DFT results

| formula | space group | case | method | remark | result |
|---|---|---|---|---|---|
| elemental iron (Fe) | Im-3m, no. 229 | (110) cleavage through a layer of substitutional Sn on Fe sites, 4.55 Sn atoms/nm² (1 per 4 primitive surface cells), charge-neutral supercell, cleaved between atomic layers 1.97 Å apart | PBEsol | not checked against measurements | change in the rigid work of separation per Sn atom (from the pure crystal's) -1.62 eV; peak traction (in rigid separation) 33.3 GPa; relative change in the peak traction (from the pure crystal's) -17.6 % |
| the reaction cyclo[CCCCHCHCH]* → CCHCHCHCC* on Si-terminated tetragonal WSi2(112) | - | - | harmonic transition-state theory on RPBE//rev-vdW-DF2 | the barrier may be too low, as DFT didn't follow the whole path | log10 of the forward rate constant in s⁻¹ (200 °C) -18.0; log10 of the forward rate constant in s⁻¹ (300 °C) -12.5; log10 of the forward rate constant in s⁻¹ (400 °C) -8.6; log10 of the backward rate constant in s⁻¹ (300 °C) -2.7 |
| gaseous RhCl3 | - | name: rhodium trichloride | B2GP-PLYP-D3(BJ)//ωB97X-D3(BJ) | not checked against measurements; a ground state's spin is unsure; spin-contaminated; an electronic state is unsure | vertical ionization energy 10.32 eV |
| Ge(100)-(2×1) with two H per dimer, one on each dimer atom | - | SiH2Cl2 adsorbed, lateral cell area: 1.28 nm² | transition-state theory on ωB97M-V//r²SCAN+rVV10 | not checked against measurements | log10 of the rate constant of molecular desorption in s⁻¹ (150 °C) 12.1; log10 of the rate constant of molecular desorption in s⁻¹ (250 °C) 12.8 |
| breakdown of CCCHCO already adsorbed on tungsten (110) into CHCO* and C2* | - | - | RPBE//rev-vdW-DF2 | - | activation barrier from the adsorbed reactant 0.79 eV |
| AlN(0001) with Al on-top site coverages θ(NH2) = 0.75 and θ(NH3) = 0.25 | - | band of the wag of NH2 bonded to Al (mixed with the rock of NH2 bonded to Al; motion of the slab's own bonds; the highest in wavenumber of 3 such; one mode per cell), lateral cell size 1.0 nm² | PBEsol | the slab has an unscreened polarization field | harmonic wavenumber 745 cm-1 |
| reaction 2 CoCp(CO)2(g) + 5 Al(CH3)3(g) + 15/2 H2(g) → Co2Al5(s) + 2 CH3CHCH2(g) + 2 C2H4(g) + 4 CO(g) + 10 CH3(g) + 5 CH4(g) | - | - | rev-vdW-DF2 | this method missed its lab check, putting depositions too far uphill | electronic reaction energy 13.20 eV; reaction free energy with each gas at 1 bar (200 °C) 7.81 eV; reaction free energy with each gas at 1 bar (300 °C) 6.65 eV; reaction free energy with each gas at 1 bar (400 °C) 5.54 eV |
| dangling bond of a carbon antisite (top-layer silicon site, bonded to three carbon atoms) near the polar-face 4H-SiC–SiO2 interface of model 4 | - | 0.9 Å into the 4H-SiC from interface 1, the Si face, (0001), of 4H-SiC against SiO2, total charge +1, reaction: C-H → bare C + H in a nearby bond | HSE06 | one path at one site in one model; the bonds that change differ from those named; more than one step, with one saddle converged; this method missed its lab check | reverse barrier 0.17 eV |
| two-atom system of uncharged Ca and Au in free space | - | zero of energy at infinitely separated atoms, lowest electronic state obtained | scalar-relativistic ωB97M-V | not checked against measurements | interaction energy (1.3 Å apart) 42.51 eV; interaction energy (1.4 Å apart) 27.74 eV; interaction energy (1.5 Å apart) 18.14 eV; interaction energy (1.6 Å apart) 11.65 eV; interaction energy (1.8 Å apart) 4.284 eV; interaction energy (2 Å apart) 0.772 eV |
| cleavage of hydrogen from surface-bound MoO(OH)Cl2, with MoO2Cl2 and H both staying adsorbed, on Mo3Si(110) terminated by silicon | - | - | optB88-vdW//rev-vdW-DF2 | the same calculation in rev-vdW-DF2 missed its lab check | activation barrier from the adsorbed reactant 1.08 eV |
| the gas-phase dissociative electron attachment e⁻ + WF3Cl3 → WF2Cl3 + F⁻ | - | - | r²SCAN-D4//ωB97X-D3(BJ) | not checked against measurements | thermochemical threshold energy at 0 K 1.18 eV |
| reaction Ti(CH3CH(CH3)O)4(g) + 3 Al(C2H5)3(g) → Al3Ti(s) + 4 CH3C(CH3)O(g) + 9 C2H4(g) + 13/2 H2(g) | - | - | r²SCAN+rVV10//rev-vdW-DF2 | this method missed its lab check, putting depositions too far uphill | electronic reaction energy 14.99 eV; reaction free energy with each gas at 1 bar (200 °C) 2.97 eV; reaction free energy with each gas at 1 bar (300 °C) 0.88 eV; reaction free energy with each gas at 1 bar (400 °C) -1.21 eV |
| β-Si3N4(0001) with 6.0 NH2 and 6.0 NH per nm² | - | band of the bend of NH bonded to two Si (mixed with the umbrella of CH3 bonded to Si; one mode per cell) at the reacting site after the step N-H* + SiMe3(NMe2) → N-SiMe2(NMe2)* + CH4, 1.5 nm² cell | rev-vdW-DF2 | not checked against measurements; the product may have lower forms | infrared intensity (per cell, field normal to the surface) 75 km/mol |
| polar o-ZrO2 with 3.12% of the cations replaced by Sr and 1.56% of the O sites left vacant as compensation | - | biaxially strained (+2%) (111) film, one Zr31SrO63 special quasi-random supercell, monodomain state, direction 1 the long axis and direction 3 the polar axis, with P measured from fluorite | r²SCAN+rVV10 | not checked against measurements | piezoelectric constant d33,f of a clamped film (along its normal) -0.79 pm/V |
| bare Ru(0001) | - | Cl atom (in BCl2; bonded to B, and to Ru of the surface; one of 2 alike) of reacted BCl3 (split into BCl2 (on Ru) and Cl (on Ru)), coverage 0.99 per nm² | r²SCAN ΔSCF on r²SCAN+rVV10 geometries | not checked against measurements; other products may be lower | core-level Cl 2p3/2 binding-energy shift (relative to Cl bonded to B in gaseous BCl3, after adding the adsorbate-free surface's work function) -2.71 eV; initial-state part of the Cl 2p3/2 shift (relative to Cl bonded to B in gaseous BCl3, after adding the adsorbate-free surface's work function) 0.51 eV; final-state (screening) part of the Cl 2p3/2 shift (relative to Cl bonded to B in gaseous BCl3, after adding the adsorbate-free surface's work function) -3.22 eV |
| amorphous InGaZnO4 | - | O atom (bonded to 2 In and 2 Zn; 3.73 Å from the defect) at an O vacancy (charge +2; the missing O was bonded to 1 In, 1 Ga and 2 Zn; nearest metals Ga at 2.0 Å, Zn at 2.1 Å, Zn at 2.2 Å, In at 2.4 Å and Ga at 3.5 Å) | r²SCAN | such values missed their lab check; a learned potential made the glass | quadrupole coupling C_Q of ¹⁷O -2.12 MHz; field-gradient asymmetry η 0.48 |